DFT results

Task: estimate the r²SCAN shifted to the HSE06 gap with spin–orbit coupling result for Bi<sub>3</sub>Se<sub>4</sub>Br [C2/m].
Answer: refractive index at 589 nm (at 53° from a) 4.17, refractive index at 589 nm (at 28° from c) 4.91 and refractive index at 589 nm (along b) 5.05

Q: What does r²SCAN+U shifted to the HSE06 gap give for VTiCa<sub>2</sub>O<sub>6</sub> [P2<sub>1</sub>/m]?
A: The refractive index at 589 nm (along b) is 2.38, the refractive index at 589 nm (at 10° from c) is 2.42 and the refractive index at 589 nm (at 11° from a) is 2.48.

Q: What does r²SCAN shifted to the HSE06 gap with spin–orbit coupling give for GaReSi [P4/nmm]?
A: The refractive index at 589 nm (across c) is 4.52 and the refractive index at 589 nm (along c) is 5.61.

Task: estimate the r²SCAN+rVV10 shifted to the HSE06 gap result for Pb<sub>3</sub>O<sub>5</sub>C [Pnma].
Answer: refractive index at 589 nm (along a) 2.31, refractive index at 589 nm (along b) 2.33 and refractive index at 589 nm (along c) 2.16

Q: What does r²SCAN+rVV10 shifted to the HSE06 gap give for C<sub>4</sub>H<sub>8</sub>AgNO<sub>2</sub>S [P2<sub>1</sub>2<sub>1</sub>2<sub>1</sub>]?
A: The refractive index at 589 nm (along a) is 1.82, the refractive index at 589 nm (along b) is 1.80 and the refractive index at 589 nm (along c) is 1.77.

Q: What does r²SCAN+rVV10 shifted to the HSE06 gap give for BeMgTe<sub>2</sub> [I-42d]?
A: The refractive index at 589 nm (across c) is 2.60 and the refractive index at 589 nm (along c) is 2.58.

Task: estimate the r²SCAN shifted to the HSE06 gap result for HgLiAs [Fddd].
Answer: refractive index at 589 nm (along a) 3.64, refractive index at 589 nm (along b) 3.80 and refractive index at 589 nm (along c) 3.82

Q: What does r²SCAN+rVV10 shifted to the HSE06 gap give for In2SeS2 [P-3m1]?
A: The refractive index at 589 nm (across c) is 2.94 and the refractive index at 589 nm (along c) is 3.11.

Q: What does r²SCAN shifted to the HSE06 gap with spin–orbit coupling give for ThPoO [P4/nmm]?
A: The refractive index at 589 nm (across c) is 3.73 and the refractive index at 589 nm (along c) is 3.41.

Task: estimate the r²SCAN+rVV10 shifted to the HSE06 gap result for Pb<sub>2</sub>Rb<sub>3</sub>Br<sub>3</sub>Cl<sub>4</sub> [Imm2].
Answer: refractive index at 589 nm (along a) 2.08, refractive index at 589 nm (along b) 1.94 and refractive index at 589 nm (along c) 1.91

Task: estimate the r²SCAN+rVV10 shifted to the HSE06 gap result for GeVSe<sub>3</sub> [P-1].
Answer: refractive index at 589 nm (at 51° from a) 3.45, refractive index at 589 nm (at 23° from b) 3.69 and refractive index at 589 nm (nearly perpendicular to the ab plane) 3.78

Q: What does r²SCAN shifted to the HSE06 gap give for TlAtO<sub>3</sub> [R3m]?
A: The refractive index at 589 nm (across c) is 2.73 and the refractive index at 589 nm (along c) is 2.50.

Task: estimate the r²SCAN shifted to the HSE06 gap result for InS [Pnnm].
Answer: refractive index at 589 nm (along a) 2.91, refractive index at 589 nm (along b) 3.41 and refractive index at 589 nm (along c) 2.83

Q: What does r²SCAN shifted to the HSE06 gap give for CuLa<sub>3</sub>O<sub>6</sub> [P2/m]?
A: The refractive index at 589 nm (at 49° from a) is 2.07, the refractive index at 589 nm (at 35° from c) is 2.41 and the refractive index at 589 nm (along b) is 2.50.

Q: What does r²SCAN shifted to the HSE06 gap give for PbHgP<sub>14</sub> [Pnma]?
A: The refractive index at 589 nm (along a) is 3.46, the refractive index at 589 nm (along b) is 3.81 and the refractive index at 589 nm (along c) is 3.68.

Task: estimate the r²SCAN shifted to the HSE06 gap result for Ca<sub>2</sub>BaO<sub>3</sub> [P-3m1].
Answer: refractive index at 589 nm (across c) 1.92 and refractive index at 589 nm (along c) 1.93

Task: estimate the r²SCAN+rVV10 shifted to the HSE06 gap result for RbSnBr2F [P21/m].
Answer: refractive index at 589 nm (at 42° from c) 1.90, refractive index at 589 nm (at 24° from a) 2.16 and refractive index at 589 nm (along b) 2.27

Task: estimate the r²SCAN shifted to the HSE06 gap result for Mg<sub>2</sub>Sr<sub>2</sub>GeSi [P-6m2].
Answer: refractive index at 589 nm (across c) 4.08 and refractive index at 589 nm (along c) 2.28

Task: estimate the r²SCAN+rVV10 shifted to the HSE06 gap result for VRb<sub>2</sub>TeSe<sub>2</sub> [C2/m].
Answer: refractive index at 589 nm (along b) 2.17, refractive index at 589 nm (at 11° from a) 2.51 and refractive index at 589 nm (at 24° from c) 2.87

Task: estimate the r²SCAN+rVV10 shifted to the HSE06 gap result for BeC<sub>4</sub>O<sub>4</sub>·4H<sub>2</sub>O [Cmcm].
Answer: refractive index at 589 nm (along a) 1.76, refractive index at 589 nm (along b) 1.43 and refractive index at 589 nm (along c) 1.57

Q: What does r²SCAN shifted to the HSE06 gap give for Sr2RhSnO6 [P21/c]?
A: The refractive index at 589 nm (at 17° from c) is 0.79, the refractive index at 589 nm (along b) is 1.15 and the refractive index at 589 nm (at 52° from a) is 3.60.

Task: estimate the r²SCAN+rVV10 shifted to the HSE06 gap result for C9H16O [P31].
Answer: refractive index at 589 nm (across c) 1.62 and refractive index at 589 nm (along c) 1.61

Q: What does r²SCAN shifted to the HSE06 gap give for InZn<sub>2</sub>SbO<sub>6</sub> [C2/c]?
A: The refractive index at 589 nm (nearly perpendicular to the bc plane) is 1.92, the refractive index at 589 nm (at 10° from c) is 1.93 and the refractive index at 589 nm (along b) is 1.94.

Task: estimate the r²SCAN+U shifted to the HSE06 gap result for SrFeF6 [P-1].
Answer: refractive index at 589 nm (at 42° from a) 1.74, refractive index at 589 nm (at 28° from b) 1.93 and refractive index at 589 nm (at 52° from a) 2.06